First-principles data

Crystal	Symmetry	System	Method	Remark	Result
Cu₅Al₄	I4/mmm	(110) slab, 5.6 Å thick film	EAM (force field)	-	surface energy 1.25 J/m²
Fe₁₃Ga₉	C2/m	neutral vacant Fe site (site 4 of 6), supercell of 44 atoms, under iron-rich conditions	DFT (r2SCAN)	-	formation energy 1.14 eV
CaLa₂Te₃	P3̄m1	(101̄0) slab, 15.5 Å thick film	DFT (LDA)	doubtful: it includes the strain energy of another functional's geometry	surface energy 1.04 J/m²
RhInBi	F4̄3m	Fe substitutional on Rh, 1 of 8 replaced	DFT (r2SCAN)	-	lattice constant a 6.498 Å; mean distance from the doped site to its 8 nearest neighbours 2.831 Å; change in volume per atom 0.293 %
Mn₂IrCo₂PdGa₂	P4̄m2	-	PBEsol+DMFT	-	largest lasting moment of a d shell in the paramagnet 3.676 μB; largest instantaneous moment of a d shell 3.817 μB
InGaSSe₂	R3m	two-dimensional (2D) nanosheet, 1L	rev-vdW-DF2	doubtful	electron affinity 4.51 eV
TiRhCo₂	P4/mmm	Au substitutional on Rh, 1 of 8 replaced	DFT (r2SCAN)	-	lattice constant a 3.654 Å; lattice constant c 3.654 Å; mean distance from the doped site to its 12 nearest neighbours 2.616 Å; change in volume per atom 0.795 %
V₂RhGa	I4/mmm	-	DFT-PBEsol	-	density of states within about 0.2 eV of the Fermi level 0.699 states/eV per atom; shear modulus (Hill average) 79.12 GPa; Young's modulus (Hill average) 210.8 GPa; elastic constant C11 322.8 GPa; elastic constant C12 133.6 GPa; elastic constant C13 172.1 GPa